Relaxed structures from a DFT study of these cases:
- the O-O pair (interstitial O) in W (Im-3m); 108-site supercell
- interstitial O in W (Im-3m); 108-site supercell

They can include metastable forms, forms that only their symmetry keeps from distorting, and reference structures, such as a clean host or a free molecule. Many lattices were held, and may come from another functional. Learned potentials proposed many of the starting structures, and made any amorphous part.

A supercell with interstitial O and interstitial O (2 O and 108 W atoms), relaxed in r2SCAN:
110
Lattice="-9.5195 0 -9.5195 9.5195 -9.5195 0 -9.5195 -9.5195 0" pbc="T T T"
W -9.59 -16.108 -9.453
W -12.734 -12.679 -9.499
W -6.274 -12.661 -9.511
W -9.59 -12.45 -9.453
W -15.865 -9.529 -9.518
W -12.703 -9.503 -9.517
W -6.346 -9.51 -9.518
W -3.183 -9.536 -9.517
W -15.794 -6.378 -9.511
W -3.214 -6.36 -9.499
W -12.678 -6.346 -9.518
W -6.356 -6.348 -9.517
W -12.678 -3.174 -9.518
W -6.356 -3.171 -9.517
W -7.931 -17.47 -7.924
W -11.169 -14.279 -7.886
W -7.896 -14.279 -7.856
W -4.74 -14.279 -7.927
W -14.291 -11.096 -7.927
W -11.136 -11.061 -7.909
W -7.931 -11.089 -7.924
W -4.752 -11.104 -7.925
W -1.59 -11.113 -7.931
W -1.617 -7.978 -7.909
W -14.272 -7.935 -7.925
W -11.109 -7.926 -7.931
W -7.934 -7.93 -7.934
W -4.771 -7.943 -7.927
W -11.099 -4.76 -7.932
W -7.937 -4.76 -7.935
W -4.783 -4.76 -7.931
W -7.934 -1.589 -7.934
W -9.517 -6.347 -6.351
W -9.517 -3.172 -6.351
W -6.335 -15.868 -6.334
W -9.525 -12.695 -6.341
W -6.335 -12.69 -6.334
W -3.172 -12.694 -6.344
W -15.86 -9.516 -6.347
W -12.706 -9.513 -6.342
W -9.52 -9.519 -6.345
W -6.34 -9.523 -6.347
W -3.187 -9.526 -6.342
W 0 -9.52 -6.345
W -6.344 -6.35 -6.35
W -12.691 -6.345 -6.344
W -3.18 -6.348 -6.342
W -0.005 -6.344 -6.341
W -6.344 -3.169 -6.35
W -3.18 -3.171 -6.342
W -4.761 -17.453 -4.76
W -7.934 -14.279 -4.753
W -4.766 -14.279 -4.755
W -1.604 -14.279 -4.805
W -11.108 -11.107 -4.76
W -7.932 -11.11 -4.762
W -4.761 -11.105 -4.76
W -1.599 -11.085 -4.775
W 1.595 -11.08 -4.78
W -11.119 -7.954 -4.775
W -7.924 -7.959 -4.78
W -4.753 -7.944 -4.769
W -1.588 -7.932 -4.76
W 1.587 -7.929 -4.762
W -7.904 -4.76 -4.813
W -4.741 -4.76 -4.77
W -1.582 -4.76 -4.753
W -4.753 -1.576 -4.769
W -3.184 -15.869 -3.175
W -6.349 -12.693 -3.175
W -3.184 -12.69 -3.175
W -0.002 -12.542 -3.233
W -9.516 -9.55 -3.177
W -6.343 -9.527 -3.175
W -3.178 -9.513 -3.176
W 0.003 -9.489 -3.177
W 3.177 -9.512 -3.175
W -9.522 -6.497 -3.233
W -6.306 -6.372 -3.203
W -3.161 -6.348 -3.18
W 0.004 -6.341 -3.174
W 3.17 -6.346 -3.175
W -3.161 -3.172 -3.18
W 0.004 -3.178 -3.174
W -6.306 -3.148 -3.203
W -3.178 -0.006 -3.176
O 0.017 -14.279 -2.279
W -1.61 -17.491 -1.588
W -4.818 -14.279 -1.581
W 1.883 -14.279 -1.647
W -7.934 -11.114 -1.59
W -4.77 -11.103 -1.588
W -1.61 -11.068 -1.588
W 1.601 -11.088 -1.593
W 4.775 -11.101 -1.592
W -7.919 -7.951 -1.593
W -4.744 -7.938 -1.592
W -1.584 -7.924 -1.59
W 1.586 -7.925 -1.59
W 4.749 -7.936 -1.588
W -4.687 -4.76 -1.595
W -1.573 -4.76 -1.591
W 1.578 -4.76 -1.588
W -1.584 -1.596 -1.59
W -1.819 -14.279 -1.545
O 0.613 -14.279 -0.098
W -0.004 -9.462 -0.001
W 0.004 -6.339 -0.001
W 0.004 -3.18 -0.001
W -0.004 -0.058 -0.001

A supercell with interstitial O and interstitial O (2 O and 108 W atoms), relaxed in r2SCAN:
110
Lattice="-9.5195 0 -9.5195 9.5195 -9.5195 0 -9.5195 -9.5195 0" pbc="T T T"
O -9.519 -14.279 -8.427
W -7.923 -17.466 -7.922
W -4.687 -14.279 -7.928
W -14.294 -11.097 -7.931
W -11.116 -11.092 -7.922
W -7.923 -11.092 -7.922
W -4.745 -11.097 -7.931
W -1.583 -11.103 -7.93
W -14.264 -7.942 -7.931
W -11.103 -7.936 -7.93
W -7.936 -7.936 -7.93
W -4.775 -7.942 -7.931
W -1.596 -7.947 -7.922
W -11.092 -4.76 -7.934
W -7.947 -4.76 -7.934
W -4.833 -4.76 -7.928
W -7.936 -1.584 -7.93
W -11.375 -14.279 -7.848
W -7.664 -14.279 -7.848
W -9.519 -6.342 -6.353
W -9.519 -3.177 -6.353
W -6.302 -15.886 -6.322
W -9.519 -12.656 -6.287
W -6.302 -12.673 -6.322
W -3.163 -12.687 -6.345
W -12.695 -9.516 -6.342
W -9.519 -9.508 -6.347
W -6.344 -9.516 -6.342
W -3.175 -9.523 -6.342
W 0 -9.531 -6.347
W -12.682 -6.352 -6.345
W -6.357 -6.352 -6.345
W -3.217 -6.366 -6.322
W 0 -6.383 -6.287
W -6.357 -3.167 -6.345
W -3.217 -3.153 -6.322
W -6.344 -0.003 -6.342
W -4.76 -17.469 -4.76
W -7.936 -14.279 -4.757
W -4.76 -14.279 -4.76
W -1.584 -14.279 -4.763
W -11.101 -11.103 -4.762
W -7.938 -11.103 -4.762
W -4.76 -11.09 -4.76
W -1.581 -11.103 -4.758
W 1.581 -11.103 -4.758
W -11.101 -7.936 -4.758
W -7.938 -7.936 -4.758
W -4.76 -7.949 -4.76
W -1.581 -7.936 -4.762
W 1.581 -7.936 -4.762
W -7.936 -4.76 -4.763
W -4.76 -4.76 -4.76
W -1.584 -4.76 -4.757
W -4.76 -1.57 -4.76
W -3.217 -15.886 -3.198
W -6.357 -12.687 -3.174
W -3.217 -12.673 -3.198
W 0 -12.656 -3.232
W -9.519 -9.531 -3.172
W -6.344 -9.523 -3.177
W -3.175 -9.516 -3.177
W 0 -9.508 -3.172
W 3.175 -9.516 -3.177
W -9.519 -6.383 -3.232
W -6.302 -6.366 -3.198
W -3.163 -6.352 -3.174
W 3.163 -6.352 -3.174
W 0 -6.342 -3.166
W -6.302 -3.153 -3.198
W -3.163 -3.167 -3.174
W 0 -3.177 -3.166
W -3.175 -0.003 -3.177
W -1.856 -14.279 -1.672
W 1.856 -14.279 -1.672
W -1.596 -17.466 -1.598
W -4.833 -14.279 -1.591
W -7.936 -11.103 -1.589
W -4.775 -11.097 -1.589
W -1.596 -11.092 -1.598
W 1.596 -11.092 -1.598
W 4.775 -11.097 -1.589
W -7.923 -7.947 -1.598
W -4.745 -7.942 -1.589
W -1.583 -7.936 -1.589
W 1.583 -7.936 -1.589
W 4.745 -7.942 -1.589
W -4.687 -4.76 -1.591
W -1.573 -4.76 -1.586
W 1.573 -4.76 -1.586
W -1.583 -1.584 -1.589
O 0 -14.279 -1.093
W 0 -16.033 0
W -3.212 -12.677 0
W 3.212 -12.677 0
W 0 -12.525 0
W -6.346 -9.522 0
W -3.173 -9.517 0
W 0 -9.49 0
W 3.173 -9.517 0
W 6.346 -9.522 0
W -6.307 -6.362 0
W -3.155 -6.35 0
W 3.155 -6.35 0
W 6.307 -6.362 0
W 0 -6.346 0
W -3.155 -3.169 0
W 0 -3.174 0
W 3.155 -3.169 0
W 0 -0.029 0

A supercell with interstitial O and interstitial O (2 O and 108 W atoms), relaxed in r2SCAN:
110
Lattice="-9.5195 0 -9.5195 9.5195 -9.5195 0 -9.5195 -9.5195 0" pbc="T T T"
W -12.7 -12.686 -9.511
W -6.323 -12.659 -9.505
W -15.837 -9.563 -9.504
W -9.518 -9.468 -9.517
W -6.341 -9.507 -9.518
W -3.178 -9.525 -9.519
W -3.183 -6.354 -9.513
W -15.815 -6.349 -9.49
W -6.345 -3.182 -9.517
W -9.521 -0.03 -9.509
W -9.53 -12.464 -9.435
W -9.571 -16.006 -9.334
W -7.918 -17.486 -7.91
W -11.14 -14.278 -7.866
W -7.903 -14.277 -7.882
W -4.753 -14.279 -7.937
W -14.275 -11.111 -7.924
W -11.125 -11.066 -7.905
W -7.918 -11.063 -7.904
W -4.754 -11.099 -7.928
W -1.589 -11.113 -7.93
W -1.617 -7.974 -7.887
W -14.277 -7.933 -7.932
W -11.112 -7.927 -7.934
W -7.93 -7.924 -7.931
W -4.764 -7.931 -7.929
W -11.11 -4.758 -7.94
W -7.932 -4.761 -7.937
W -4.767 -4.76 -7.93
W -7.932 -1.599 -7.928
W -3.181 -12.688 -6.356
W -12.704 -6.344 -6.361
W -9.523 -6.343 -6.383
W -6.343 -6.346 -6.354
W -9.519 -3.177 -6.357
W -6.342 -3.175 -6.351
W -6.35 -15.866 -6.34
W -9.519 -12.689 -6.334
W -6.346 -12.693 -6.344
W -12.705 -9.515 -6.345
W -9.519 -9.506 -6.343
W -6.337 -9.515 -6.342
W -3.182 -9.528 -6.337
W 0.001 -9.534 -6.335
W -0.002 -6.355 -6.313
W -3.178 -6.347 -6.334
W -3.177 -3.169 -6.337
W -6.341 -0.007 -6.34
W -4.769 -17.457 -4.768
W -7.939 -14.281 -4.751
W -4.775 -14.281 -4.772
W -1.611 -14.267 -4.797
W -11.109 -11.104 -4.758
W -7.934 -11.111 -4.759
W -4.758 -11.11 -4.772
W -1.589 -11.103 -4.764
W 1.588 -11.101 -4.764
W -11.128 -7.943 -4.79
W -7.925 -7.939 -4.767
W -4.751 -7.937 -4.764
W -1.588 -7.936 -4.752
W 1.585 -7.935 -4.755
W -7.926 -4.752 -4.77
W -4.748 -4.759 -4.765
W -1.585 -4.758 -4.751
W -4.751 -1.578 -4.768
W -9.581 -6.355 -3.363
W -3.21 -15.878 -3.197
W -6.348 -12.699 -3.179
W -3.204 -12.683 -3.195
W -0.001 -12.656 -3.227
W -6.318 -9.56 -3.192
W -9.525 -9.536 -3.182
W -3.171 -9.522 -3.176
W 0.001 -9.507 -3.171
W 3.177 -9.513 -3.176
W -6.28 -6.348 -3.207
W -3.164 -6.348 -3.171
W 0 -6.347 -3.168
W 3.166 -6.348 -3.178
W -3.165 -3.17 -3.175
W -0.001 -3.176 -3.172
W -6.3 -3.132 -3.203
W -3.177 -0.003 -3.176
W -1.641 -17.489 -1.588
O 0.843 -15.93 -1.613
W -4.797 -14.283 -1.59
W -1.776 -14.271 -1.648
W 1.772 -14.139 -1.639
W -7.931 -11.158 -1.585
W -4.756 -11.12 -1.586
W -1.596 -11.09 -1.592
W 1.597 -11.076 -1.589
W 4.771 -11.091 -1.586
W -7.849 -8.162 -1.597
W -4.748 -7.936 -1.586
W -1.585 -7.93 -1.587
W 1.586 -7.927 -1.586
W 4.749 -7.929 -1.586
W -4.726 -4.752 -1.589
W -1.582 -4.759 -1.586
W 1.58 -4.77 -1.585
W -1.585 -1.599 -1.586
O -0.027 -14.215 -0.743
W -3.172 -9.515 -0.001
W -3.164 -6.344 -0.006
W 0.001 -6.336 -0.007
W 3.17 -6.345 0.001
W -3.169 -3.171 -0.001
W 0.001 -3.179 -0.001
